r²SCAN with HSE06 band edges predicts that a Mn atom occupying an Y lattice site in YAl₇N₈ (space group Cm) (at the chemical potential limit most favorable to the defect) (remark: Its formation energy is below zero at every Fermi level, so either the crystal takes up this defect in bulk, or a competing phase that would limit it isn't listed) has a formation energy with Fermi level at valence band top (charge 0) of -0.89 eV.

r²SCAN+rVV10 gives Na2HgSI2 (space group Cmcm) a quadrupole coupling size (Hg) of 658 MHz and a highest NQR line (Hg) of 330 MHz.

GW (G0W0 from r²SCAN) predicts that Cu<sub>3</sub>S<sub>3</sub>Y (space group R-3) has a computed least direct gap of 2.51 eV, a computed band gap with spin-orbit coupling of 2.31 eV and a computed least direct gap with spin-orbit coupling of 2.50 eV. In the lab, Cu3S3Y (trigonal, P-3) shows a band gap of 1.78 eV (conductivity).

r²SCAN+rVV10 with HSE06 band edges gives monolayer Bi2Se3 on WSi2(110) (remark: the sheet didn't stay whole; this method failed a lab check: a barrier's change between two contacts, against spectra) an electron barrier of -0.782 eV.

r²SCAN+rVV10 predicts that TiTc (100)/B<sub>4</sub>C (010) (remark: this method failed a lab check: work of separation) has a work of separation of 5.21 J/m².

r²SCAN predicts that Ni<sub>9</sub>O<sub>10</sub> (space group P-1) has a mean field temperature of 465 K, a Curie Weiss temperature of -396 K and a magnon bandwidth of 162 meV.

r²SCAN predicts that Pt<sub>2</sub>RhSn (space group P4/mmm) has a width of hyperbolic range of 0.00 eV.

r²SCAN predicts that Ir<sub>2</sub>La<sub>3</sub>Rh<sub>7</sub> (space group R-3m) has a field gradient Vzz (Ir) of -7.51 ×10²¹ V/m², a field gradient's asymmetry (Ir) of 0.00, a quadrupole coupling size (Ir) of 148 MHz and a highest NQR line (Ir) of 74.0 MHz.

r²SCAN with HSE06 band edges gives Mg on Ga's site in Ga4SiO8 (space group C2/m) (site 4i at 0.24 0 0.64, in the growth that favours it most) (remark: further charges may be stable) a formation energy with Fermi level in mid gap of 0.71 eV.

r²SCAN+SOC predicts that Fe<sub>6</sub>RhV (space group P4/mmm) has a magnetic anisotropy constant of 0.088 MJ/m³, a magnetic anisotropy energy of 0.0077 meV per magnetic atom, a magnetic anisotropy field of 0.13 T, a magnetic hardness parameter of 0.19 and a bound on the energy product of 163 kJ/m³.

r²SCAN predicts that ordered Mg<sub>0.5</sub>Zn<sub>1.5</sub>Ir (space group Cmmm) has a field gradient Vzz (Ir) of -9.40 ×10²¹ V/m² and a field gradient's asymmetry (Ir) of 0.39.

r²SCAN+rVV10 gives a neutral Cr vacancy (V<sub>Cr</sub>) in AlCr<sub>4</sub>CuTe<sub>8</sub> (space group F-43m) (Cr-rich) (remark: ends as Al on Cr's site, 4.7 Å from a vacancy of Al) a formation energy of 1.45 eV.

r²SCAN predicts that the 193Ir Mössbauer spectrum of CeIrPtSi2 (space group P4/nmm) has an isomer shift against Ir metal (Ir) of -0.06 mm/s, a quadrupole splitting (Ir) of -0.98 mm/s, a field gradient Vzz (Ir) of -6.33 ×10²¹ V/m² and a field gradient's asymmetry (Ir) of 0.04.

r²SCAN predicts that Ag<sub>5</sub>Au<sub>2</sub>Pd<sub>2</sub> (space group P-1) has a field gradient Vzz (Au) of 3.28 ×10²¹ V/m² and a field gradient's asymmetry (Au) of 0.44.

r²SCAN predicts that AgCl<sub>2</sub>F<sub>4</sub>Pd (space group P-1) has a spin wave stiffness of 102 meV Å² and an exchange stiffness of 0.31 pJ/m.

r²SCAN predicts that Ir-193 Moessbauer spectrometry of Ir<sub>4</sub>P<sub>2</sub>SnSr (space group P4/mmm) has a quadrupole splitting (Ir) of 3.51 mm/s, a field gradient Vzz (Ir) of 21.7 ×10²¹ V/m² and a field gradient's asymmetry (Ir) of 0.55.